First-principles data

According to r2SCAN+rVV10, monoclinic PdAuTe4 (space group P2/m, #10) has a reflectance (450 nm) of 68 %, a reflectance (550 nm) of 72 %, a reflectance (633 nm) of 73 % and a reflectance (650 nm) of 73 %.

According to r2SCAN+rVV10, cubic Cs3BiO3 (space group P213, #198) has a shear modulus of 8.1 GPa, a Young's modulus of 21.5 GPa, a Poisson ratio of 0.33, a density of 5.73 g/cm³, a hydrostatic bulk modulus of 21.2 GPa and a universal anisotropy index of 0.64.

According to r2SCAN+rVV10, monoclinic SrIn2Cl8 (space group P2/c, #13) has a field gradient Vzz (Sr) of 1.55 ×10²¹ V/m², a field gradient's asymmetry (Sr) of 0.31, a quadrupole coupling size (Sr) of 11.4 MHz, a highest NQR line (Sr) of 1.89 MHz, a field gradient Vzz (In) of -5.61 ×10²¹ V/m² and a field gradient's asymmetry (In) of 0.61.

According to r²SCAN, orthorhombic Hf3NbMn4 (space group Pmmm, #47) has a theoretical band gap of 0.00 eV.

According to r²SCAN, CaPt4In6 (space group P-6m2) has a states at the Fermi level per eV per atom of its element (Ca 3d) of 0.30, a states at the Fermi level per eV per atom of its element (Pt 5d) of 0.27, a states at the Fermi level per eV per atom of its element (In 5s) of 0.098 and a states at the Fermi level per eV per atom of its element (In 5p) of 0.34.

According to r²SCAN, Cr4CoIr3 (space group I4/mmm) has a states at Fermi level with spin-orbit coupling of 1.22 per eV per atom and a cohesive energy with spin-orbit coupling of 4.84 eV/atom.

At the r²SCAN level, rhombohedral Li6Ir2Ga (space group R-3m, #166) shows a volume of 13.5 Å³/atom.

According to r2SCAN+rVV10, tetragonal Ca2La4Sb3N2 (space group I4/mmm, #139) has an interband ε2 (0.5 eV) of 5.5, an interband ε2 (0.75 eV) of 1.1, an interband ε2 (1 eV) of 0.35, an interband ε2 (1.25 eV) of 4.0, an interband ε2 (1.5 eV) of 5.7 and an interband ε2 (2 eV) of 5.2.

At the r²SCAN level, rhombohedral Mg4AuZn3 (space group R-3m, #166) shows a states at Fermi level with spin-orbit coupling of 0.29 per eV per atom.

At the r²SCAN level, tetragonal SrNb2Ir2 (space group I4/mmm, #139) shows a resistivity times mean free path along worst axis of 24.5 ×10⁻¹⁶ Ω m².

At the r2SCAN+rVV10 level, monoclinic LaS2Br2 (space group C2/m, #12) shows a hole density of states mass of 17 m_e, an effective density of valence states at 300 K of 1.7e+21 per cm³ and a distance to the next valence band of 0.34 eV.

At the r²SCAN level, tetragonal ordered CoGa0.5Al0.5 (space group P4/mmm, #123) shows a reflectance (450 nm) of 40 %, a reflectance (550 nm) of 50 %, a reflectance (633 nm) of 56 % and a reflectance (650 nm) of 55 %.

When CsPbI3 (phase not stated) is measured, the refractive index is 2.46 (at 435 nm). According to r2SCAN shifted to the HSE06 gap with spin–orbit coupling, cubic CsPbI3 has a refractive index at long wavelengths of 2.58, an electronic permittivity of 6.65, a refractive index at 589 nm of 2.69, an onset of direct absorption at 1 per μm of 0.76 eV, a theoretical onset above band gap of 0.31 eV and an onset of direct absorption at 10 per μm of 1.79 eV.

At the r²SCAN level, orthorhombic BaAgIn2Sn (space group Imm2, #44) shows a reflectance (450 nm) of 56 %, a reflectance (550 nm) of 57 %, a reflectance (633 nm) of 56 % and a reflectance (650 nm) of 55 %.

At the r²SCAN level, tetragonal Sr2NiPtN (space group P4/mmm, #123) shows a nearest neighbours (Ni–N) of 1.77 Å, a nearest neighbours (Sr–N) of 2.66 Å and a nearest neighbours (Sr–Pt) of 3.19 Å.

At the HSE level, orthorhombic NaSc(BH4)4 (space group Cmcm, #63) shows a theoretical band gap of 6.39 eV.

At the HSE level, orthorhombic CaVO3 (space group Pnma, #62) shows a sizes of the largest moments within atomic spheres (V) of 0.76 μB.

At the r2SCAN+rVV10 level, monoclinic Ba6Ge2NF (space group P21/c, #14) shows a bulk modulus of 35 GPa.

According to r²SCAN, orthorhombic SrRu2GeN (space group Cmcm, #63) has a permittivity at 633 nm (ε1) of 2.4 and a permittivity at 633 nm (ε2) of 22.

According to r²SCAN, tetragonal Y2RuSn (space group P4/mmm, #123) has a unscreened plasma energy of free electrons of 4.24 eV, a least unscreened plasma energy over polarisations of 4.17 eV, a lowest plasmon of 12.45 eV, a sunlight absorbed by an opaque piece of 43 %, a daylight through a 10 nm film of 21 % and a width of hyperbolic range of 0.00 eV.

According to r²SCAN, tetragonal RbPb (space group I41/acd, #142) has an electron effective mass of 0.38 m_e.

According to r²SCAN, monoclinic Ti5TaN6 (space group C2/m, #12) has a unscreened plasma energy of free electrons of 7.89 eV, a least unscreened plasma energy over polarisations of 7.73 eV, a lowest plasmon of 16.30 eV, a plasmonic quality −ε1/ε2 at 633 nm of 4.5, a sunlight absorbed by an opaque piece of 18 % and a daylight through a 10 nm film of 63 %.

According to r²SCAN, monoclinic Na3Cu2US6 (space group C2/m, #12) has a theoretical band gap with spin-orbit coupling of 0.00 eV.

According to r²SCAN, monoclinic Ca2ScVO6 (space group P21/c, #14) has an elastic constant (C11) of 286 GPa, an elastic constant (C12) of 131 GPa, an elastic constant (C13) of 103 GPa, an elastic constant (C22) of 296 GPa, an elastic constant (C23) of 102 GPa and an elastic constant (C33) of 320 GPa.